Compound	Space group	Case	Functional	Remark	Result
InGaAs2	-	recoiling Ga atom, CuAu-ordered zinc blende structure, bonded to 4 As, 144-atom cell at 0 K, kicked along [-0.61 -1 0.69], 12° from pointing at a bonded neighbour, on a line that passes 0.5 Å from the As atom 2.4 Å ahead, one trajectory after a recoil of 15.7 eV	HSE06 on r2SCAN geometries	not checked against measurements	potential energy over the perfect crystal's (at the trajectory's highest frame) 13.06 eV
a-InGaZnO (In:Ga:Zn = 3:2:1)	-	In atom (bonded to 5 O; 3.92 Å from the defect) at interstitial H (charge -1; as a hydroxyl; nearest metals In at 2.6 Å, Zn at 2.6 Å, In at 2.7 Å, Ga at 2.8 Å and Ga at 3.0 Å)	DFT (r2SCAN)	such values missed their lab check, which had only other elements; a learned potential made the glass; it may ionize in a larger cell; metals trap two of the electrons, and in HSE06 such forms are almost never as stable as charge +1	quadrupole coupling C_Q of ¹¹⁵In -292 MHz; field-gradient asymmetry η 0.57
hydroxylated monoclinic HfO$_{2}$ ($\bar{1}$11) facet with 2.3 terminal OH and 2.3 μ-OH groups per nm²	-	O atom (in H3OSi; bonded to H and Si, and to Hf of the surface) of the adsorbed product of the step O-SiH2(NEt2)* + H2O → O-SiH2(OH)* + HNEt2 (earlier: SiH2(NEt2)2 binds at O-H and loses NEt2 as HNEt2), adsorbed at an areal density of 0.76/nm²	r2SCAN ΔSCF on r2SCAN+rVV10 geometries	its lab check passed, but had no case like this; the product may have lower forms	core-level O 1s binding energy (from the vacuum level of the adsorbate-free surface, calibrated to one measured line) 537.78 eV; core-level O 1s binding-energy shift (relative to the substrate's own line) 2.57 eV; initial-state part of the O 1s shift (relative to the substrate's own line) 1.06 eV; final-state (screening) part of the O 1s shift (relative to the substrate's own line) 1.51 eV
bare Mo(110)	-	Si atom (in SiH2; bonded to 2 H, and to 4 Mo of the surface) of reacted SiH3Cl (split into SiH2 (on Mo), H (on Mo) and Cl (on Mo)), coverage 0.89 per nm²	r2SCAN on r2SCAN+rVV10 geometries	other products may be lower	Bader charge of Si (ground state) 0.68 e; Bader charge of Si (with the core hole, counting its charge) -0.12 e; adsorbate's gain of Bader electrons with the core hole (which overstates the charge transfer) 1.19
zircon-type ZrSiO$_{4}$	-	Re-on-Zr substitution, optimal growth conditions for doping, Re at 0 eV and Zr at -6.55 eV on a chemical-potential scale where the pure elements are 0	r2SCAN with HSE06 band edges	not checked against measurements	formation energy with Fermi level at valence band top (charge +3) -3.40 eV; formation energy with Fermi level at valence band top (charge +2) -2.34 eV; formation energy with Fermi level at valence band top (charge +1) -0.22 eV; formation energy with Fermi level at valence band top (charge 0) 2.94 eV; formation energy with Fermi level at valence band top (charge -1) 7.84 eV; formation energy with Fermi level at valence band top (charge -2) 13.50 eV
α-Ga$_{2}$O$_{3}$ (R-3c) with F at 4.17% of the O positions and a dopant density of 2.6 × 10²¹ /cm³	-	non-SOC calculation, ordered array of neutral impurities, host at its undoped r2SCAN lattice constants	HSE06 on r2SCAN geometries	not checked against measurements	shift of the valence band edge on doping (aligned at the host's cores) -0.084 eV; spectral weight kept by the valence band edge 91 %; share of the valence band edge on F 0.2 %; shift of the conduction band edge on doping (aligned at the host's cores) -0.415 eV; spectral weight kept by the conduction band edge 99 %; share of the conduction band edge on F 1.1 %
α-quartz SiO2(0001) with 9.7 geminal silanols per nm²	-	etch step (*O)SiF3 + HF(g) + iPrOH(g) → *OH + CH3(CH(CH3)(OH))(g) + SiF4(g) (HF breaking the last Si-O back bond, with iPrOH as the proton's relay; once the site has reacted with 1 HF), 1.44 nm² cell	RPBE//r2SCAN+rVV10	r2SCAN+rVV10 missed its lab check on barriers	activation barrier (from the adsorbed state) 2.09 eV; transition-state energy (relative to the separated reactants) 1.47 eV; reverse barrier (from the adsorbed products) 1.54 eV; overall barrier (largest rise from any state to a later one, desorption included) 2.09 eV
proton dissociation step [Mn(C$_{6}$H$_{5}$N$_{3}$)(H$_{2}$O)$_{5}$]^2+ <=> [Mn(C$_{6}$H$_{4}$N$_{3}$)(H$_{2}$O)$_{5}$]^+ + H^+ in water	-	ligand, in any protonation state: benzotriazole	ωB97M-V/SMD//B3LYP-D4 with 12 explicit outer waters	this method missed its lab check; the method's mean absolute error on like measurements is 1.6 log units	pKa at 25 °C 7.1; standard Gibbs energy of reaction at 25 °C 40.3 kJ/mol
V at the Ru(0001)/TiN(111) coincidence interface with Ti-terminated TiN	-	areal solute density 1/1.01 nm⁻², commensurate 16:13 surface cells, θ = 13.9°, ε(TiN) = 0.3%, 0.3%	DFT (r2SCAN)	not checked against measurements; an idealized interface, with no sites tried inside the TiN	segregation energy from a substitutional site in bulk Ru (negative if bound) (most stable site) -0.12 eV
Zr(C2H5)CpCl2 adsorbed on Al-terminated D023-ZrAl3(110)	-	-	r2SCAN+rVV10//rev-vdW-DF2	the same calculation in rev-vdW-DF2 missed its lab check; a bond is so stretched that an adsorbate may be little more than its pieces	formation energy (against Zr(s), CH4(g), HCl(g) and H2(g)) 1.99 eV
Rh	Fm$\bar{3}$m, #225	Si impurity on the (111) surface, unreconstructed vicinal (332), close-packed B-type steps (triangular microfacet), terrace width 12.3 Å, one Si per 8.0 Å of step length, Si adatom at an hcp terrace site	DFT-PBEsol	-	height above the unrelaxed terrace 1.62 Å; shortest Si-Rh distance 2.30 Å
V_As near the interface of Al$_{2}$O$_{3}$ with cation-terminated In$_{0.5}$Ga$_{0.5}$As(001)	-	d = 4.9 Å into In$_{0.5}$Ga$_{0.5}$As, measured from interface 1 (Al$_{2}$O$_{3}$ on the upper, cation-terminated (001) face of In$_{0.5}$Ga$_{0.5}$As)	HISS	one site in one model; one charge is only metastable; includes a wider rearrangement of the stack; the same calculation in HSE06 missed its lab check	transition level above valence band of In0.5Ga0.5As (+3/+1) -0.10 eV; transition level above valence band of In0.5Ga0.5As (+2/+1) -0.40 eV; transition level above valence band of In0.5Ga0.5As (+1/0) 1.07 eV; transition level above valence band of In0.5Ga0.5As (+1/-1) 1.04 eV; transition level above valence band of In0.5Ga0.5As (0/-1) 1.02 eV; transition level above valence band of In0.5Ga0.5As (-1/-2) 1.40 eV
MoC	P$\bar{6}$m2, #187	Pt impurity, chemical potentials bounded by the elemental phases or spontaneous vacancy formation, competing compounds not considered	optB86b-vdW on r2SCAN geometries	the same calculation in r2SCAN missed its lab check	equilibrium activation energy of diffusion by Mo vacancies, from its most stable site (Mo-rich) 8.78 eV; equilibrium activation energy of diffusion by Mo vacancies, from its most stable site (C-rich) 8.33 eV
In-Ga-O in the amorphous phase (In:Ga at. ratio 1:2)	-	O atom (bonded to 1 In and 2 Ga at 1.83 to 2.11 Å) (the higher in coupling of 2 such), defect-free quenched configuration #7	r2SCAN with semicore states	such values missed their lab check; a learned potential made the glass	quadrupole coupling C_Q of ¹⁷O 5.52 MHz
Sc$_{2}$O$_{3}$ with an amorphous structure	-	one Ar atom, energetically preferred site in one glass model, centered 0.81 Å from the nearest atom of the unperturbed network, closest approach Ar–O at 2.64 Å	r2SCAN+rVV10	not checked against measurements; a learned potential made the glass; bonds of the glass change	solution energy (from the free gas, negative if bound) 2.10 eV; zero-point correction to the solution energy 0.04 eV
Si(111), with one OH on each top Si atom	-	band of the torsion of OH bonded to Si (mixed with the motion of the slab's own bonds; 5 modes per cell) at the reacting site before the step O-H* + HfCl4 → O-HfCl3* + HCl, 1.2 nm² cell	r2SCAN+rVV10	an idealized termination; less sure, as it couples to atoms that were held	harmonic wavenumber of the band's lowest mode 313 cm-1; harmonic wavenumber of the band's highest mode 336 cm-1